transition-state theory on r2SCAN+rVV10 predicts that the reaction Hf(NMe2)4 → Hf(NMe2)3* + NMe2* (Hf(NMe2)4 = tetrakis(dimethylamido)hafnium) at a full inhibitor layer of 3-hexyne (bound by hexyne → C6H9* + ½ H2; 3.0 per nm²), less one molecule per cell, on bare Pt(111) surface (1.67 nm² cell, gas at 10 Pa) (remark: not checked against measurements; an unconfirmed saddle; with estimated vibrations) has a log10 of the prefactor of the reaction from the adsorbed state in s⁻¹ at 250 °C of 7.9 and a lg(k/s⁻¹) for the reaction starting from the adsorbed state, 250 °C of -7.9.
DFT (r2SCAN) gives an O atom (bonded to 1 In and 3 Zn; 2.96 Å from the defect) (the lower in shift of 2 such) at an O vacancy holding one H (charge +1; as H on metal; the missing O was bonded to 4 Zn; nearest metals Zn at 1.9 Å, Zn at 2.0 Å, Zn at 2.0 Å, Zn at 2.8 Å and Zn at 3.1 Å) in In-Zn-O in the amorphous phase (In:Zn at. ratio 1:5) (remark: not checked against measurements; a learned potential made the glass; without the cell's charged background, about 0.2 eV higher per unit of positive charge; with the core hole its sign may differ) an O 1s BE shift (initial state only) vs. mean O BE of the defect-free film of 0.08 eV and a ΔEB(O 1s, initial state) with respect to the same site in the defect-free cell of -0.08 eV.
rev-vdW-DF2 on r2SCAN+rVV10 geometries predicts that one Ar atom in hydrogenated amorphous silicon carbonitride (SiCN:H) with 21% H (modelled as Si46N32C26H28) (remark: not checked against measurements; the glass is a bond-switching model) has an incorporation energy at the lowest-energy site (relative to the isolated gas species, negative if bound, median of 5 supercells) of -0.24 eV.
hybrid DFT (HSE06) predicts that migration of the In interstitial in B4 ZnO (path: the lowest for long-range travel within one plane, charge +3) (remark: depends on the cell's size; not checked against measurements) has a migration energy barrier of 1.49 eV, a ΔVm (> 0 if the migration barrier rises under compression) of 1.0 Å^3, a strain derivative of the migration barrier for biaxial strain in the (001) plane (tensile positive) of 36 meV/%, a min. dE_m/dε over orientations (uniaxial stress ∥ [100], tensile ε > 0) of -14 meV/% and a maximum strain derivative of the migration barrier over orientations, uniaxial stress along [100] (tensile strain positive) of 28 meV/%.
DFT (PBEsol) predicts that gallium-doped wurtzite Al0.67Sc0.33N (16.7% of cation sites) ((0001) film at +3% biaxial strain, one quasi-random Al24Sc16Ga8N48 cell, lowest unconstrained path found for polarization reversal in 48 formula units) (remark: not checked against measurements) has a transition-state energy for polarization switching, relative to the initial polar state of 45.0 meV per formula unit.
PBEsol ΔSCF on r2SCAN+rVV10 geometries gives a surface O atom (bonded to 3 Al, and to Hf of the adsorbate; 0.2 Å below the adsorbate-free surface's top heavy atom; one of 2 alike) beside the adsorbed product of the step HfCl3* → HfCl2* + Cl* (earlier: HfCl4 dissociates at its bond to Cl) on clean α-Al2O3(0001) slab (coverage 0.73 per nm²) (remark: its lab check passed, but had no case like this; the product may have lower forms) an EB(O 1s) (adsorbate-free surface E_vac = 0, calibrated to one experimental line) of 536.42 eV and an O 1s BE shift from the substrate signal of 0.96 eV.
r2SCAN + T-matrix and Boltzmann transport predicts that Ga replacing C (Ga_C) in 4H-SiC (4H polytype, hexagonal (h) C site, charge +1, 2 unpaired electrons, no free-carrier scattering, 1e20 defects/cm³) (remark: this method missed its lab check on dopants that give free carriers; the defect's scattering is probably a little low; leaves out scattering by the defect's spin or reorientation) has a κ_lat perpendicular to c at 300 K of 140 W m⁻¹ K⁻¹ and a lattice thermal conductivity along the c axis at 300 K of 128 W m⁻¹ K⁻¹.
optB88-vdW//rev-vdW-DF2 gives Zr5Al4 (P63/mcm) (remark: not checked against measurements) a harmonic formation free energy at 200 °C of -0.408 eV per atom, a harmonic formation free energy at 300 °C of -0.404 eV per atom and a harmonic formation free energy at 400 °C of -0.400 eV per atom.
a collision-limit estimate on ωB97M-V//PBE0-D3(BJ) predicts that the gas-phase reaction BH3(NHMe2) → BH3 + HNMe2 (remark: not checked against measurements) has a log10 of an upper bound on the high-pressure rate constant in s⁻¹ at 200 °C of 1.4, a log10 of an upper bound on the high-pressure rate constant in s⁻¹ at 300 °C of 4.3 and a log10 of an upper bound on the high-pressure rate constant in s⁻¹ at 400 °C of 6.3.
r2SCAN+rVV10 gives the reaction Ga (adatom) + In (top layer) → Ga (top layer) + In (adatom) (an adatom's exchange into the top layer) on clean InP (110) facet (1.47 nm² cell) (remark: not checked against measurements) a reaction energy (ΔE_rxn) of -0.47 eV and a ΔE_rxn, product at the best site found of -0.57 eV.
rev-vdW-DF2 on r2SCAN+rVV10 geometries gives the reaction La-O + NH3 → La-NH2 + H-O of one molecule with one La-O bond in non-crystalline LaAlO3 (at one 2.28 Å bond picked for a low transition state, with the attacked La bonded to 6 O, and the leaving O to 3 La at angles of 103° and 114° to the bond) (remark: barely checked against measurements; a learned potential made the glass; other bonds change too; probably about 0.2 eV too low, to judge by coupled cluster on molecules; the search is unsure in glasses with a metal; the attacked bond doesn't fully break) a transition-state energy relative to the gas-phase molecule and pristine glass of -0.16 eV and an ETS − E(lowest state of the molecule beside the bond) of 0.56 eV.
ωB97X-D3(BJ) gives gaseous Ti(CH3CH(CH3)O)4 a molecular dipole moment of 1.96 D.
scalar-relativistic MP2 predicts that a pair of neutral As and Re atoms in vacuum (lowest electronic state found, relative to the separate atoms) (remark: not checked against measurements; lacks spin-orbit coupling, which matters here) has an interaction energy at a separation of 1.6 Å of 9.812 eV, an interaction energy at a separation of 1.8 Å of 1.104 eV, an interaction energy at a separation of 2 Å of -1.555 eV and an interaction energy at a separation of 2.2 Å of -2.218 eV.
PBEsol ΔSCF on r2SCAN+rVV10 geometries predicts that an N atom (bonded to 2 C and Hf; one of 2 alike) of intact adsorbed Hf(NMe2)4 on Ir(111)-(2×2) with 0.25 ML of O in fcc sites (coverage 0.98 per nm²) (remark: its lab check passed, but had no case like this) has a N 1s BE (vs. EF, one-point calibration to experiment) of 397.62 eV.
B2GP-PLYP-D3(BJ)//ωB97X-D3(BJ) predicts that the process GeCl2(OH)(g) + e⁻ → GeCl(OH)(g) + Cl⁺(g) + 2e⁻ (remark: not checked against measurements) has a 0 K thermochemical threshold energy of 14.68 eV.
hybrid DFT (HSE06) predicts that interstitial hydrogen near the Si4O5N2/Si(001) heterointerface (0.9 Å into the Si from interface 1, bonded to 1 N at charge +1, bonded to 1 Si at charge -1) (remark: one site in one model; one charge is only metastable; a lower state of another sort isn't counted; its depth differs with its charge; this method missed its lab check) has a Fermi energy relative to the Si VBM at which charge states +1 and 0 are equally stable of 1.76 eV, an Ec − E(+1/0), Si of -0.63 eV, a (+1/0) charge transition level above the VBM of amorphous Si4O5N2 of 4.25 eV and a thermodynamic transition level (+1/0), energy below the conduction band minimum of amorphous Si4O5N2 of 1.75 eV.
HSE06 + Boltzmann transport with a constant relaxation time gives Ta3Ga2 (P4/mbm) (r2SCAN structure) (remark: the same calculation in r2SCAN missed its lab check on Hall coefficients for a constant mean free path; so anisotropic that a polycrystal's value can lie far from the mean) an ordinary RH at 295 K (H ∥ a, low-field limit, negative if electron-like) of 3.49 ×10⁻¹⁰ m³/C, an ordinary Hall coefficient R0 in the low-field limit (T = 295 K, H ∥ c, negative for electrons) of 1.01 ×10⁻¹⁰ m³/C and an ordinary RH at 295 K (low-field limit, directional average, negative if electron-like) of 2.66 ×10⁻¹⁰ m³/C.
r2SCAN+rVV10 gives the reaction O-H* + InCl3 → O-InCl2* + HCl (first ligand exchange) on amorphous InGaZnO4 with 6.9 OH per nm² (1.16 nm² cell) (remark: one patch of a glass that a learned potential made) a saddle-point distance R(H···Cl) of the bond formed in the reaction of 1.30 Å, a saddle-point distance R(In···O) of the bond formed in the reaction of 2.00 Å, a TS bond length of the scissile O-H bond of 2.42 Å, a TS bond length of the scissile In-Cl bond of 3.79 Å and a lower limit of the transition-state imaginary vibrational frequency of 316 cm⁻¹.
optB88-vdW//rev-vdW-DF2 gives the reaction MoOCl4(g) + 3/2 N2H4(g) → Mo(s) + 3/2 N2(g) + 4 HCl(g) + H2O(g) (remark: this method missed its lab check, putting depositions too far uphill) a reaction energy from total electronic energies of 0.65 eV, a reaction free energy at 200 °C with each gas at 1 bar of -2.50 eV, a reaction free energy at 300 °C with each gas at 1 bar of -3.04 eV and a reaction free energy at 400 °C with each gas at 1 bar of -3.59 eV.
ωB97M-V without VV10//ωB97X-D3(BJ) predicts that gaseous Cr(CO)4 (name: tetracarbonylchromium) (remark: not checked against measurements) has a mean static electronic polarizability volume α′ of 14.4 Å^3.
a collision-limit estimate on r2SCAN-D4//PBE0-D3(BJ) gives the gas-phase reaction ZnMe2(py) → ZnMe2 + pyridine (py: pyridine) (remark: not checked against measurements; at the collision or kT/h limit) a log10 of an upper bound on the high-pressure rate constant in s⁻¹ at 200 °C of 13.0.
hybrid DFT (HSE06) predicts that polar orthorhombic HfO2 (space group 29) with a cation-site Si fraction of 6.25% (stress-free, one quasi-random Hf30Si2O64 cell) (remark: not checked against measurements; uncertain, as one strain is very soft) has an arithmetic mean of the Voigt and Reuss bulk moduli of 152 GPa and a GH of 71 GPa.
rev-vdW-DF2 gives an ordered monolayer of the aminosilane C14H16F17NSi (O-H* + R-SiMe2(NMe2) → O-SiMe2R* + HNMe2, R = 1H,1H,2H,2H-perfluorodecyl) on (0001) plane of low quartz (α-SiO2) with a silanol number of 9.7 OH/nm² (all geminal) (remark: not checked against measurements; a small difference, which magnifies errors) a differential reaction energy per molecule from 1.95 to 2.44 molecules/nm² (negative = favorable) of -0.7 eV and a differential reaction energy per molecule from 2.44 to 3.25 molecules/nm² (negative = favorable) of 2.6 eV.
TASK on r2SCAN geometries gives the (110) antiphase boundary in GaP (F-43m) (after sliding sideways from the ideal structure, under 2% compressive biaxial strain in the plane, repeated every 30 Å) (remark: not checked against measurements) a theoretical band-gap shrinkage of 0.419 eV, a valence band edge shift with respect to the perfect crystal of 0.319 eV and a CBM shift relative to the perfect crystal of -0.100 eV.
r2SCAN with semicore states gives an In atom (bonded to 5 O at 2.06 to 2.19 Å) in amorphous In-Ga-Zn oxide (In:Ga:Zn = 3:1:1) (defect-free, quenched sample 1) (remark: such values missed their lab check, which had only other elements; a learned potential made the glass; the sign means little, as η is near 1) a ¹¹⁵In quadrupolar coupling constant C_Q of -121 MHz.
rev-vdW-DF2 predicts that PCl3 adsorbed on bare C54-TiSi2(001) (coverage 0.64 per nm², intact) (remark: the thin slab distorts; the surface is metastable, as it has a lower form; at best metastable, as a reacted form is lower in r2SCAN+rVV10) has a shortest P-Ti bond length between adsorbate and surface of 2.44 Å.
scalar-relativistic r2SCAN predicts that a pair of neutral In and Cs atoms in vacuum (lowest electronic state found, spin-unrestricted) has a difference between the numbers of majority- and minority-spin electrons at 1 Å of 2, a difference between the numbers of majority- and minority-spin electrons at 1.1 Å of 2, a difference between the numbers of majority- and minority-spin electrons at 1.2 Å of 2, a difference between the numbers of majority- and minority-spin electrons at 1.3 Å of 2, a difference between the numbers of majority- and minority-spin electrons at 1.4 Å of 2 and a difference between the numbers of majority- and minority-spin electrons at 1.5 Å of 2.
ωB97M-V//r2SCAN+rVV10 predicts that the reaction C5H13O2Si* + H2O → C5H14O3Si + H* at a full inhibitor layer of trimethoxy(propyl)silane (bound by Si(nPr)(OMe)3 + H* → SiC5H13O2* + CH4O; 2.5 per nm²) on amorphous HfO2 with 6.7 OH per nm² (1.19 nm² cell) (remark: r2SCAN+rVV10 missed its lab check on layers' densities and losses; one patch of a glass that a learned potential made) has a reaction energy from the separated reactants to the adsorbed products of -0.13 eV, an overall energy change of reaction from isolated reactants to isolated products of 1.27 eV and a byproduct desorption energy, E_des of 1.41 eV.
LC-ωPBE-D3(BJ)/SMD//B3LYP-D4 gives the aqueous-phase reaction between SiH(NH2)2(SiH3) and H2O forming SiH(OH)(NH2)2 and SiH4 (undissociated molecules at 1 mol/L in pure water, no explicit solvent) (remark: checked against only a few measurements) a free energy of reaction ΔGr (T = 25 °C) of -111.6 kJ mol⁻¹.
transition-state theory on rev-vdW-DF2//r2SCAN+rVV10 (no better than guessing on published processes) gives the initial uptake of tricarbonyl(trimethylenemethane)ruthenium with no inhibitor on TiN(111) with a full O layer on the sites of the next N layer and one third of the O terminated by H, versus amorphous SiO2 (4.1 OH/nm²) (precursor at 10 Pa) (remark: this method missed its lab check on sticking probabilities; first steps on ideal surfaces, not a film's selectivity; one patch of a glass that a learned potential made; the reference surface relaxed to a lower form; the slab has a lower form; this approach missed its lab check on selectivity; uptake on oxidised TiN may be too low) a base-10 logarithm of the oxidized-TiN-to-SiO2 uptake rate ratio at 150 °C of -7.4.
HSE06 on r2SCAN geometries gives a Ga atom (bonded to 4 O; 2.97 Å from the defect) at interstitial H (charge -1; as a hydroxyl; nearest metals In at 2.6 Å, In at 2.8 Å, In at 2.8 Å, In at 2.9 Å and Ga at 3.0 Å) in In-Ga-O in the amorphous phase (In:Ga at. ratio 3:1) (remark: such values missed their lab check; a learned potential made the glass; the structure isn't a minimum in HSE06; it may ionize in a larger cell; metals trap two of the electrons, and in HSE06 such forms are almost never as stable as charge +1; includes a lasting rearrangement of the glass) a ⁷¹Ga NMR quadrupolar coupling parameter C_Q of 15.7 MHz.
RPBE//r2SCAN+rVV10 predicts that a MoS2 monolayer with Cl on 5.7 S sites per nm² (1.40 nm² cell) (remark: a rebuilt layer, which a real surface needn't reach) has a change in vacuum level on surface modification, aligned to the potential in the slab interior of -0.63 eV.